DFT results

Compound, System, Functional, Remark, Result
NH3-facilitated water attack on cluster-modeled SiO2 (Si(OSiH3)2F-OSiH3) with Si-O bond rupture in an aqueous medium, "3 additional explicit water molecules, 1 M etchant, associative mechanism", r2SCAN-D4/SMD//B3LYP-D4, "this method missed its lab check; in ωB97M-V/SMD it lies below a neighboring minimum, so is no barrier from that side", ΔG(separated reactants → TS2) at 25 °C with 2 H transfers in TS2 37.5 kJ/mol; Gibbs free energy change from the isolated reactants to the third transition state (coupled Si-O cleavage and H transfer) at 25 °C 45.9 kJ/mol
HO2⁻-mediated Si–H bond oxidation of the SiGe model cluster Si(GeH3)2(SiH3)–H in aqueous solution, "stepwise oxidative pathway, 1 M etchant, 3 added explicit waters", ωB97M-V/C-PCM//B3LYP-D4, "this method missed its lab check; probably too high, as this functional overestimates saddles with a long O-O bond", "TS2 free energy at 25 °C referenced to infinitely separated reactants (H-O bond making, Si-H and O-O bond breaking) 89.1 kJ/mol"
aqueous cleavage of the Si-Si bond of SiF-Si under the dimer of a nine-atom cage cut from Si(100) and capped with H (a cluster model of silicon) by F⁻, "3 additional explicit water molecules, 1 M etchant, associative mechanism", PBE0-D3(BJ)/SMD//B3LYP-D4, "this method missed its lab check; no saddle was found, so a constrained structure stands in for it", "Gibbs free energy ΔG at 25 °C of the second transition state, in which the Si–Si bond breaks, referenced to infinitely separated reactants 65.4 kJ/mol; TS3 free energy referenced to the free reactants (Si-O bond making, 25 °C) 78.4 kJ/mol"
aqueous cleavage of the Si-N bond of SiF3-NHSiH3 (a cluster model of silicon nitride) by water (helped by NH4⁺), "3 additional explicit water molecules, 1 M etchant, associative mechanism", LC-ωPBE-D3(BJ)/SMD//B3LYP-D4, "this method missed its lab check; in ωB97M-V/SMD it lies below a neighboring minimum, so is no barrier from that side", "ΔG of TS2 vs. separated reactants (H transfer, 25 °C) 21.6 kJ/mol; ΔG(separated reactants → H-transfer TS3) at 25 °C 16.6 kJ/mol"
oxidative attack of HO2⁻ on the Si–Si bond of the Si(SiH3)2(OH)–SiH3 cluster model of Si in water, "1 further explicit water, etchant at 1 mol/L, multistep oxidation", DLPNO-CCSD(T)/CBS//B3LYP-D4 plus ωB97M-V/SMD solvation, "this method missed its lab check; the vibrations don't confirm a saddle; with so few waters the separated reactants lie too high, so the etchant seems too reactive", "free energy of the second transition state (Si–O bond forming, Si–Si and O–O bonds breaking, hydrogen transfer) with respect to the isolated reactants at 25 °C 1.6 kJ/mol"
"the aqueous cleavage of the Zn-O bond of Zn(OH)(H2O)2-OIn(OH)2(H2O) (a cluster model of an oxide of In, Ga, Zn or Sn, such as IGZO or ITO) by oxalic acid", "3 further explicit waters, etchant at 1 mol/L, a path on which the metal first binds the new group", r2SCAN-D4/SMD//B3LYP-D4, "this method missed its lab check; the vibrations don't confirm a saddle; includes the metal's uptake of water; the metal may hold too few waters; forms with a further bridge, which can be much lower, were left out", ΔG‡(TS2) with respect to the separated reactants for Zn–O bond formation at 25 °C -72.7 kJ/mol
the aqueous cleavage of the Si-Br bond of SiH2(SiH3)-Br (a cluster model of silicon after a halogen's etch) by HF, "3 further explicit waters, etchant at 1 mol/L, associative path", ωB97M-V/C-PCM//B3LYP-D4, "this method missed its lab check; no saddle was found, so a constrained structure stands in for it", "G_rel(TS2) at 25 °C (Si–Br bond rupture, isolated reactants = 0) 26.9 kJ/mol"
"aqueous SiH2(GeH3)-GeH3 + H3PO4 reaction (Si–Ge cleavage, SiGe cluster model)", "with 3 extra water molecules treated explicitly, 1 mol L⁻¹ etchant, direct pathway involving no adduct", ωB97M-V/C-PCM//B3LYP-D4, "this method missed its lab check; in ωB97M-V/SMD it lies below a neighboring minimum, so is no barrier from that side", "ΔG of TS2 vs. separated reactants (H transfer, 25 °C) 109.5 kJ/mol"
the aqueous cleavage of the Si-Si bond of Si(SiH3)2(OH)-SiH3 (a cluster model of silicon) by HF, "1 further explicit water, etchant at 1 mol/L, associative path", ωB97M-V/SMD//B3LYP-D4, "this method missed its lab check; no saddle was found, so a constrained structure stands in for it", Gibbs free energy of TS2 (Si–Si cleavage and H transfer) relative to the separated reactants at 25 °C 136.0 kJ/mol
"Ga(OH)2(H2O)–PH2 + H2O (aqueous Ga–P cleavage, GaP cluster model)", "no further explicit waters, etchant at 1 mol/L, hydrolysis", ωB97M-V/SMD//B3LYP-D4, "this method missed its lab check; in ωB97M-V/SMD it lies below a neighboring minimum, so is no barrier from that side; includes the metal's uptake of water; the metal may hold too few waters", "G_rel(TS2) at 25 °C (Ga–P bond rupture, isolated reactants = 0) 12.2 kJ/mol"
the aqueous cleavage of the Y-O bond of Y(OH)F(H2O)-OY(OH)2(H2O) (a cluster model of Y2O3) by HF with H3O⁺, "3 further explicit waters, etchant at 1 mol/L, its parts already together, a path on which the metal first binds the new group", ωB97M-V/SMD//B3LYP-D4, "this method missed its lab check; in ωB97M-V/SMD it lies below a neighboring minimum, so is no barrier from that side; includes the metal's uptake of water; the metal may hold too few waters; forms with a further bridge, which can be much lower, were left out", "G_rel(TS2) at 25 °C (Y–O bond rupture, isolated reactants = 0) -187.9 kJ/mol"
breaking of the germanium-germanium bond in GeH2(OH)-GeH3 (a molecular model of germanium) by liquid water, "microsolvated by 3 additional waters, in pure water, direct adduct-free channel", LC-ωPBE-D3(BJ)/SMD//B3LYP-D4, "this method missed its lab check; in ωB97M-V/SMD it lies below a neighboring minimum, so is no barrier from that side", "ΔG of TS2 vs. separated reactants (H transfer, 25 °C) 136.2 kJ/mol"
aqueous-phase Si-N cleavage by HF + HCl in Si(NHSiH3)2(OH)-NHSiH3 (SiN cluster model), "3 more waters included explicitly, 1 mol dm⁻³ etchant with its components already associated, proceeds associatively", r2SCAN-D4/SMD//B3LYP-D4, "this method missed its lab check; in ωB97M-V/SMD it lies below a neighboring minimum, so is no barrier from that side", "ΔG of TS2 vs. separated reactants (H transfer, 25 °C) -20.8 kJ/mol"
"H3PO4-assisted hydrolysis of the Si–N bond of SiH-NH at a corner of the Si4(NH)6 cage (silicon nitride cluster model, other corners H-terminated) in aqueous solution", "3 additional explicit water molecules, 1 M etchant, associative mechanism", PBE0-D3(BJ)/SMD//B3LYP-D4, "this method missed its lab check; in ωB97M-V/SMD it lies below a neighboring minimum, so is no barrier from that side", Gibbs free energy of TS2 (Si–N bond cleavage with H transfer) relative to the separated reactants at 25 °C -24.3 kJ/mol
OH⁻-induced splitting of Ge(GeH3)(SiH3)(OH)-SiH3 (SiGe model cluster) at its Ge–Si bond under aqueous conditions, "3 additional explicit water molecules, 1 M etchant, associative mechanism", LC-ωPBE-D3(BJ)/SMD//B3LYP-D4, "this method missed its lab check; no saddle was found, so a constrained structure stands in for it", "G_rel(TS2) at 25 °C (Ge–Si bond rupture, isolated reactants = 0) 96.0 kJ/mol"
"aqueous YF2(H2O)-OY(OH)2(H2O) + HCl reaction (Y–O cleavage, Y2O3 cluster model)", "reactants plus 3 explicit H2O, preformed etchant complex conc. 1 M, incoming group attaches to the metal first", r2SCAN-D4/SMD//B3LYP-D4, "this method missed its lab check; in ωB97M-V/SMD it lies below a neighboring minimum, so is no barrier from that side; includes the metal's uptake of water; the metal may hold too few waters; forms with a further bridge, which can be much lower, were left out", "G_rel(TS2) at 25 °C (Y–O bond rupture, isolated reactants = 0) -104.0 kJ/mol"